{"formula": "iridium", "sg": "Fm-3m", "case": "substrate-free layer, 1.16 nm thick, parallel to the (100) plane, thickness 6 ML, temperature 300 K, current direction [011]", "xc": "RPBE on rescaled r2SCAN geometries", "remark": "not checked against measurements", "width-normalised ballistic conductance for a chemical potential shift of -0.2 eV [G₀/nm]": 26.2, "width-normalised ballistic conductance for a chemical potential shift of -0.1 eV [G₀/nm]": 25.9, "width-normalised ballistic conductance for a chemical potential shift of +0.1 eV [G₀/nm]": 23.9, "width-normalised ballistic conductance for a chemical potential shift of +0.2 eV [G₀/nm]": 23.9}
{"formula": "scandium trialuminide", "sg": "Pm-3m", "case": "substrate-free layer, 1.18 nm thick, parallel to the (111) plane, slab of 5 atomic layers, ordered N adlayer (3.5 atoms/nm²) on the top surface, 300 K, transport along [1-21]", "xc": "RPBE on rescaled r2SCAN geometries", "remark": "not checked against measurements", "width-normalised ballistic conductance for a chemical potential shift of -0.2 eV [G₀/nm]": 5.62, "width-normalised ballistic conductance for a chemical potential shift of -0.1 eV [G₀/nm]": 5.48, "width-normalised ballistic conductance for a chemical potential shift of +0.1 eV [G₀/nm]": 4.31, "width-normalised ballistic conductance for a chemical potential shift of +0.2 eV [G₀/nm]": 4.62}
{"formula": "Cu", "sg": "Fm-3m", "case": "free-standing 3.04 nm thick (100) film, 17 atomic layers, 300 K, current along [001]", "xc": "RPBE on rescaled r2SCAN geometries", "remark": "not checked against measurements", "width-normalised ballistic conductance for a chemical potential shift of -0.2 eV [G₀/nm]": 39.3, "width-normalised ballistic conductance for a chemical potential shift of -0.1 eV [G₀/nm]": 39.8, "width-normalised ballistic conductance for a chemical potential shift of +0.1 eV [G₀/nm]": 42.0, "width-normalised ballistic conductance for a chemical potential shift of +0.2 eV [G₀/nm]": 41.9}
{"formula": "molybdenum", "sg": "Im-3m", "case": "substrate-free layer, 2.23 nm thick, parallel to the (110) plane, thickness 10 ML, temperature 300 K, current direction [001]", "xc": "PBEsol + non-self-consistent spin-orbit coupling on rescaled r2SCAN geometries", "remark": "not checked against measurements", "ballistic conductance normalised to width [G₀/nm]": 37.3, "conductance per unit cross-section in the ballistic limit [×10¹⁵ S/m²]": 1.31, "ballistic conductance per unit area relative to bulk": 1.01, "σ/σ_bulk (same constant τ)": 0.876}
{"formula": "molybdenum phosphide", "sg": "P-6m2", "case": "substrate-free layer, 0.56 nm thick, parallel to the (10-10) plane, 4 atomic layers thick, inequivalent surfaces, P termination on top, current in the [1-210] direction at 300 K", "xc": "PBEsol + non-self-consistent spin-orbit coupling on rescaled r2SCAN geometries", "remark": "not checked against measurements", "ballistic conductance normalised to width [G₀/nm]": 3.89, "conductance per unit cross-section in the ballistic limit [×10¹⁵ S/m²]": 0.542, "ballistic conductance per unit area relative to bulk": 0.864, "σ/σ_bulk (same constant τ)": 0.545}
{"formula": "ruthenium", "sg": "P6_3/mmc", "case": "substrate-free layer, 2.99 nm thick, parallel to the (0001) plane, slab of 14 atomic layers, ordered N adlayer (7.9 atoms/nm²) on the top surface, 300 K, transport along [1-100]", "xc": "PBEsol on rescaled r2SCAN geometries", "remark": "not checked against measurements", "width-normalised ballistic conductance for a chemical potential shift of -0.2 eV [G₀/nm]": 49.8, "width-normalised ballistic conductance for a chemical potential shift of -0.1 eV [G₀/nm]": 51.0, "width-normalised ballistic conductance for a chemical potential shift of +0.1 eV [G₀/nm]": 51.7, "width-normalised ballistic conductance for a chemical potential shift of +0.2 eV [G₀/nm]": 52.8}
{"formula": "rhodium metal", "sg": "Fm-3m", "case": "substrate-free layer, 1.71 nm thick, parallel to the (100) plane, thickness 9 ML, temperature 300 K, current direction [011]", "xc": "PBEsol + non-self-consistent spin-orbit coupling on rescaled r2SCAN geometries", "remark": "not checked against measurements", "width-normalised ballistic conductance for a chemical potential shift of -0.2 eV [G₀/nm]": 37.2, "width-normalised ballistic conductance for a chemical potential shift of -0.1 eV [G₀/nm]": 35.6, "width-normalised ballistic conductance for a chemical potential shift of +0.1 eV [G₀/nm]": 38.7, "width-normalised ballistic conductance for a chemical potential shift of +0.2 eV [G₀/nm]": 38.6}
{"formula": "CoSi2", "sg": "Fm-3m", "case": "free-standing 3.07 nm thick (111) film, 30 atomic layers, both faces Si-terminated and cut 0.77 Å above the next Co layer, with 8.2 N atoms/nm² adsorbed in an ordered layer on the top face, 300 K, current along [1-21]", "xc": "RPBE on rescaled r2SCAN geometries", "remark": "not checked against measurements", "width-normalised ballistic conductance for a chemical potential shift of -0.2 eV [G₀/nm]": 29.9, "width-normalised ballistic conductance for a chemical potential shift of -0.1 eV [G₀/nm]": 28.8, "width-normalised ballistic conductance for a chemical potential shift of +0.1 eV [G₀/nm]": 25.8, "width-normalised ballistic conductance for a chemical potential shift of +0.2 eV [G₀/nm]": 24.0}
{"formula": "RuAl", "sg": "Pm-3m", "case": "free-standing 1.05 nm thick (110) film, 5 atomic layers, with 7.9 O atoms/nm² adsorbed in an ordered layer on the top face, 300 K, current along [001]", "xc": "r2SCAN meta-GGA", "remark": "not checked against measurements; magnetic here, unlike the bulk, perhaps spuriously; functionals differ widely on its moments", "width-normalised ballistic conductance for a chemical potential shift of -0.2 eV [G₀/nm]": 15.4, "width-normalised ballistic conductance for a chemical potential shift of -0.1 eV [G₀/nm]": 14.7, "width-normalised ballistic conductance for a chemical potential shift of +0.1 eV [G₀/nm]": 13.2, "width-normalised ballistic conductance for a chemical potential shift of +0.2 eV [G₀/nm]": 11.8}
{"formula": "osmium", "sg": "P6_3/mmc", "case": "substrate-free layer, 2.38 nm thick, parallel to the (0001) plane, thickness 11 ML, temperature 300 K, current direction [11-20]", "xc": "PBEsol + non-self-consistent spin-orbit coupling on rescaled r2SCAN geometries", "remark": "not checked against measurements", "ballistic conductance normalised to width [G₀/nm]": 36.9, "conductance per unit cross-section in the ballistic limit [×10¹⁵ S/m²]": 1.21, "ballistic conductance per unit area relative to bulk": 1.07, "σ/σ_bulk (same constant τ)": 0.975}
{"formula": "tantalum", "sg": "Im-3m", "case": "substrate-free layer, 0.7 nm thick, parallel to the (110) plane, thickness 3 ML, temperature 300 K, current direction [001]", "xc": "PBEsol + non-self-consistent spin-orbit coupling on rescaled r2SCAN geometries", "remark": "not checked against measurements", "width-normalised ballistic conductance for a chemical potential shift of -0.2 eV [G₀/nm]": 15.7, "width-normalised ballistic conductance for a chemical potential shift of -0.1 eV [G₀/nm]": 15.8, "width-normalised ballistic conductance for a chemical potential shift of +0.1 eV [G₀/nm]": 15.7, "width-normalised ballistic conductance for a chemical potential shift of +0.2 eV [G₀/nm]": 14.6}
{"formula": "nickel monoaluminide", "sg": "Pm-3m", "case": "substrate-free layer, 1.82 nm thick, parallel to the (110) plane, slab of 9 atomic layers, ordered H adlayer (8.6 atoms/nm²) on the top surface, 300 K, transport along [001]", "xc": "r2SCAN meta-GGA", "remark": "not checked against measurements", "ballistic conductance normalised to width [G₀/nm]": 18.4, "conductance per unit cross-section in the ballistic limit [×10¹⁵ S/m²]": 0.784, "ballistic conductance per unit area relative to bulk": 0.794, "σ/σ_bulk (same constant τ)": 0.615, "ballistic conductance normalised by that of the bare film for the same transport direction": 0.803}
{"formula": "NiSi", "sg": "Pnma", "case": "free-standing 0.67 nm thick (010) film, 4 atomic layers, with 3.5 O atoms/nm² adsorbed in an ordered layer on the top face, 300 K, current along [001]", "xc": "RPBE on rescaled r2SCAN geometries", "remark": "not checked against measurements", "width-normalised ballistic conductance for a chemical potential shift of -0.2 eV [G₀/nm]": 2.96, "width-normalised ballistic conductance for a chemical potential shift of -0.1 eV [G₀/nm]": 3.06, "width-normalised ballistic conductance for a chemical potential shift of +0.1 eV [G₀/nm]": 2.77, "width-normalised ballistic conductance for a chemical potential shift of +0.2 eV [G₀/nm]": 3.48}
{"formula": "NiSi2", "sg": "Fm-3m", "case": "free-standing 0.93 nm thick (111) film, 9 atomic layers, both faces Si-terminated and cut 0.78 Å above the next Ni layer, 300 K, current along [1-21]", "xc": "PBEsol on rescaled r2SCAN geometries", "remark": "not checked against measurements", "ballistic conductance normalised to width [G₀/nm]": 6.77, "conductance per unit cross-section in the ballistic limit [×10¹⁵ S/m²]": 0.562, "ballistic conductance per unit area relative to bulk": 0.924, "σ/σ_bulk (same constant τ)": 0.932}
{"formula": "molybdenum disilicide", "sg": "I4/mmm", "case": "substrate-free layer, 1.81 nm thick, parallel to the (110) plane, slab of 8 atomic layers, ordered N adlayer (5.6 atoms/nm²) on the top surface, 300 K, transport along [1-10]", "xc": "PBEsol on rescaled r2SCAN geometries", "remark": "not checked against measurements", "ballistic conductance normalised to width [G₀/nm]": 5.86, "conductance per unit cross-section in the ballistic limit [×10¹⁵ S/m²]": 0.251, "ballistic conductance per unit area relative to bulk": 2.06, "σ/σ_bulk (same constant τ)": 1.03, "ballistic conductance normalised by that of the bare film for the same transport direction": 0.766}
{"formula": "niobium", "sg": "Im-3m", "case": "substrate-free layer, 2.99 nm thick, parallel to the (100) plane, thickness 18 ML, temperature 300 K, current direction [011]", "xc": "PBEsol on rescaled r2SCAN geometries", "remark": "not checked against measurements", "width-normalised ballistic conductance for a chemical potential shift of -0.2 eV [G₀/nm]": 60.6, "width-normalised ballistic conductance for a chemical potential shift of -0.1 eV [G₀/nm]": 55.6, "width-normalised ballistic conductance for a chemical potential shift of +0.1 eV [G₀/nm]": 46.8, "width-normalised ballistic conductance for a chemical potential shift of +0.2 eV [G₀/nm]": 40.3}